Simulation summary

Calculations on N$_{O}$ in m-ZrO$_{2}$ (on the O site with 3 Zr neighbours at a mean 2.09 Å, net spin 0 μB at charge +5 and 1 μB at charge +4) with DD-r2SCAN (remark: it has rearranged away from the named sites; such values missed their lab check) yield a PL band width W(0 K) for electron capture by the +5 state of 0.64 eV.

With r2SCAN, we obtain for the C$_{O}$–Si$_{Hf}$ complex in m-HfO$_{2}$ (on the O site with 4 Hf neighbours at a mean 2.20 Å, net spin 0 μB at charge +2 and 1 μB at charge +1, in a metastable form at charge +2) (remark: it has rearranged away from the named sites; one charge is never the lowest (negative U); such values missed their lab check) a PL band width W(0 K) for electron capture by the +2 state of 0.53 eV.

Calculations on the Ge$_{Ga}$–Vac$_{N}$ complex in α-GaN (net spin 0 μB at charge +2 and 1 μB at charge +1, in a metastable form at charge +1) with DD-r2SCAN (remark: the pair isn't bound at some charges; such values missed their lab check) yield an emission linewidth at 0 K for hole capture by the +1 charge state of 0.37 eV.

Calculations on B on C's site next to Mg on Si's site in 4H-SiC (P63mc) (on the quasi-cubic site of C and the quasi-cubic site of Si, net spin 1 μB at charge +2 and 2 μB at charge +1) with DD-r2SCAN (remark: it has rearranged away from the named sites; one charge is never the lowest (negative U); the same atoms are lower as another defect; such values missed their lab check) yield a PL band width W(0 K) for electron capture by the +2 state of 0.38 eV and an emission linewidth at 0 K for hole capture by the +1 charge state of 0.34 eV.

With r2SCAN, we obtain for a vacancy of Hf in HfZrO4 (Pc) (net spin 1 μB at charge -3 and 0 μB at charge -4) (remark: one charge is never the lowest (negative U); such values missed their lab check) a PL band width W(0 K) for electron capture by the -3 state of 0.59 eV.

Calculations on N on Si's site next to Zn on Si's site in diamond cubic Si (Fd-3m) (net spin 1 μB at charge 0 and 0 μB at charge -1) with HISS (remark: such values missed their lab check) yield a PL band width W(0 K) for electron capture by the 0 state of 0.18 eV and an emission linewidth at 0 K for hole capture by the -1 charge state of 0.13 eV.